bixbyite diindium trioxide (space group Ia3̄), Si(In)-Fᵢ pair | DFT-r2SCAN (remark: the host may rearrange around Si_In–F_i(+1); Si_In–F_i can rearrange into a lower defect; F_i can rearrange into a lower defect) | binding energy for Si(In)[+1] + Fᵢ[0] ⇌ (Si(In)–Fᵢ)[+1] (> 0 is attractive) 0.92 eV
m-hafnium(IV) oxide, Ta(Hf)-Hᵢ pair | PBE0 | binding energy for Ta(Hf)[+1] + Hᵢ[+1] ⇌ (Ta(Hf)–Hᵢ)[+2] (> 0 is attractive) -0.15 eV | binding energy for Ta(Hf)[+1] + Hᵢ[−1] ⇌ (Ta(Hf)–Hᵢ)[0] (> 0 is attractive) 0.65 eV | binding energy for Ta(Hf)[0] + Hᵢ[−1] ⇌ (Ta(Hf)–Hᵢ)[−1] (> 0 is attractive) 0.23 eV | binding energy for Ta(Hf)[−1] + Hᵢ[−1] ⇌ (Ta(Hf)–Hᵢ)[−2] (> 0 is attractive) -0.10 eV
HfZrO4 (space group Pc), F on O's site next to Si on Hf's site, an ordered alloy | DFT-r2SCAN (remark: some electrons of Si_Hf(-2) may be the host's own) | binding energy for F(O)[+1] + Si(Hf)[−2] ⇌ (F(O)–Si(Hf))[−1] (> 0 is attractive) 0.64 eV
wurtzite ZnO (space group P63mc), Al on Zn's site next to a vacancy of O | PBE0 | binding energy for Al(Zn)[+1] + V(O)[+2] ⇌ (Al(Zn)–V(O))[+3] (> 0 is attractive) -1.06 eV | binding energy for Al(Zn)[+1] + V(O)[0] ⇌ (Al(Zn)–V(O))[+1] (> 0 is attractive) -1.06 eV
ZrSiO4 (space group I41/amd), La on Zr's site next to a vacancy of O | DFT-HSE06 | binding energy for La(Zr)[0] + V(O)[+2] ⇌ (La(Zr)–V(O))[+2] (> 0 is attractive) 0.83 eV | binding energy for La(Zr)[−1] + V(O)[+2] ⇌ (La(Zr)–V(O))[+1] (> 0 is attractive) 1.18 eV | binding energy for La(Zr)[−1] + V(O)[0] ⇌ (La(Zr)–V(O))[−1] (> 0 is attractive) 0.55 eV | binding energy for La(Zr)[−1] + V(O)[−1] ⇌ (La(Zr)–V(O))[−2] (> 0 is attractive) 0.20 eV
zinc-blende ZnS (space group F4̄3m), Cl(S)-Hᵢ pair | DFT-r2SCAN | binding energy for Cl(S)[+1] + Hᵢ[−1] ⇌ (Cl(S)–Hᵢ)[0] (> 0 is attractive) 0.96 eV
β-gallium sesquioxide, Ca(Ga)-V(O) pair | DFT-HSE06 | binding energy for Ca(Ga)[+1] + V(O)[+2] ⇌ (Ca(Ga)–V(O))[+3] (> 0 is attractive) 0.47 eV | binding energy for Ca(Ga)[0] + V(O)[+2] ⇌ (Ca(Ga)–V(O))[+2] (> 0 is attractive) 0.63 eV | binding energy for Ca(Ga)[−1] + V(O)[+2] ⇌ (Ca(Ga)–V(O))[+1] (> 0 is attractive) 1.03 eV | binding energy for Ca(Ga)[−1] + V(O)[0] ⇌ (Ca(Ga)–V(O))[−1] (> 0 is attractive) 0.50 eV
elemental silicon, Ge(Si)-N(Si) pair | DFT-r2SCAN | binding energy for Ge(Si)[0] + N(Si)[+1] ⇌ (Ge(Si)–N(Si))[+1] (> 0 is attractive) 0.02 eV | binding energy for Ge(Si)[0] + N(Si)[0] ⇌ (Ge(Si)–N(Si))[0] (> 0 is attractive) 0.15 eV | binding energy for Ge(Si)[0] + N(Si)[−1] ⇌ (Ge(Si)–N(Si))[−1] (> 0 is attractive) 0.21 eV